At the transition-state theory with Eckart tunneling on ωB97M-V//ωB97X-D3(BJ) level, the gas-phase proton-transfer reaction TaCl5 + CH3SH → Ta(CH3S)Cl4 + HCl (remark: this method missed its lab check on rates) shows a log10 of the rate constant in cm³ molecule⁻¹ s⁻¹ (100 °C, high-pressure limit) of -18.1, a log10 of the rate constant in cm³ molecule⁻¹ s⁻¹ (200 °C, high-pressure limit) of -17.3, a log10 of the rate constant in cm³ molecule⁻¹ s⁻¹ (300 °C, high-pressure limit) of -16.7 and a log10 of the rate constant in cm³ molecule⁻¹ s⁻¹ (400 °C, high-pressure limit) of -16.2.
At the HSE06 on r2SCAN geometries level, an In atom (bonded to 6 O; 3.60 Å from the defect) at an O vacancy (charge +2; the missing O was bonded to 1 In and 2 Ga; nearest metals Ga at 1.7 Å, Ga at 2.2 Å, In at 2.3 Å, Zn at 3.1 Å and In at 3.3 Å) in amorphous mixed oxide of indium, gallium and zinc in the atomic proportions 2:1:1 (remark: such values missed their lab check, which had only other elements; a learned potential made the glass; includes a lasting rearrangement of the glass) shows a quadrupole coupling C_Q of ¹¹⁵In of -180 MHz.
At the rev-vdW-DF2 level, the reaction Ta(N(CH3)2)5* → Ta(N(CH3)2)4* + N(CH3)2* on N-terminated ε-TaN(10-11) shows a Ta-N distance in the transition state (breaking bond) of 2.75 Å, a magnitude of the transition state's imaginary frequency (rigid slab) of 51 cm-1, a net Bader charge on the adsorbate in the transition state of -0.11 e and a zero-point correction to the forward barrier of -0.03 eV.
According to harmonic transition-state theory on RPBE//rev-vdW-DF2, the splitting of surface-bound NiCl2 into surface-bound NiCl and one chlorine adatom on the nickel/silicon-terminated (010) face of NiSi (b the shortest axis, c the longest) (remark: the saddle has no imaginary mode on a rigid slab; it probably has a faster way to split) has a log10 of the forward rate constant in s⁻¹ (200 °C) of 12.0, a log10 of the forward rate constant in s⁻¹ (300 °C) of 12.1, a log10 of the forward rate constant in s⁻¹ (400 °C) of 12.1, a log10 of the backward rate constant in s⁻¹ (300 °C, per site at unit coverages) of 7.6 and a log10 of the reaction probability per collision from the gas (300 °C) of 0.0.
According to r2SCAN, an O atom (bonded to 2 Ga and 1 Zn; 3.08 Å from the defect) at interstitial H (charge -1; as a hydroxyl; nearest metals Ga at 2.3 Å, Ga at 2.4 Å, Ga at 2.6 Å, Ga at 2.7 Å and Zn at 3.1 Å) in amorphous oxide of Ga and Zn in the atomic ratio 5:1 (remark: not checked against measurements; a learned potential made the glass; metals trap two of the electrons; without the cell's charged background, about 0.2 eV higher per unit of positive charge; with the core hole its sign may differ) has an initial-state O 1s binding-energy shift (relative to its element's mean in the defect-free film) of -0.01 eV and an initial-state O 1s binding-energy shift (relative to the same atom without the defect) of 0.01 eV.
At the HSE06 level, a complex of one oxygen vacancy and 2 fluorine atoms near the interface of amorphous Al2O3 with the β-Ga2O3(-201) substrate (a-Al2O3 side of interface 2, d = 0.7 Å) (remark: one site in one model) shows a net spin moment (charge state +1) of 1 μB and a largest Hirshfeld spin of one atom, on O (charge state +1) of 0.56 μB.
According to HSE06, the Ge-N pair (Ge_Ga–N_i) in α-gallium nitride (total magnetic moment 2 μB for q = +2 and 1 μB for q = +1) (remark: the pair isn't bound at some charges; such values missed their lab check) has a relaxation energy (charge +2, from the geometry of charge +1) of 0.81 eV, a Huang Rhys factor (charge +2, from the geometry of charge +1) of 19, an effective phonon energy (charge +2, along the +2/+1 configuration coordinate) of 39 meV, a relaxation energy (charge +1, from the geometry of charge +2) of 0.85 eV, a Huang Rhys factor (charge +1, from the geometry of charge +2) of 19 and an effective phonon energy (charge +1, along the +2/+1 configuration coordinate) of 42 meV.
At the DD-PBE0 on HSE06 geometries level, the B-Li pair (B_Al–Li_Al) in w-aluminum nitride (charge 0, spin 1, about C1 symmetry, nucleus: N with 1 B at 1.61 Å, 2 Al at 1.96 to 1.98 Å and 1 Li at 2.33 Å, with the most spin) shows an isotropic ¹⁴N hyperfine coupling a of 12.7 MHz, an axial ¹⁴N hyperfine coupling b (A∥ = a + 2b) of 18.1 MHz, a quadrupole coupling eQVzz/h of ¹⁴N of 4.85 MHz and a net spin on the atom (in its Voronoi cell) of 0.764 electrons.